Simulation summary

With transition-state theory on optB88-vdW//r²SCAN+rVV10 (no better than guessing on published processes), we obtain for the initial uptake of MoCl5 after the inhibitor tris(dimethylamino)(methyl)silane (100 Pa; a layer with a one-molecule gap in each cell wherever it stays) on clean Mo(110) vs. a-Si3N4, σ(NH2) = 4.3 nm⁻², σ(NH) = 4.3 nm⁻² (p_precursor = 10 Pa) (remark: r2SCAN+rVV10 missed its lab check on sticking probabilities; first steps on ideal surfaces, not a film's selectivity; one patch of a glass that a learned potential made; the slab has a lower form; this approach missed its lab check on selectivity; uptake on Mo(110) may be too high; uptake on Si3N4 may be too high) a log10 of the uptake selectivity for Mo(110) over Si3N4 (ratio of rates) at 250 °C of 0.0 and a log10 of the uptake selectivity for Mo(110) over Si3N4 (ratio of rates) at 400 °C of 0.0.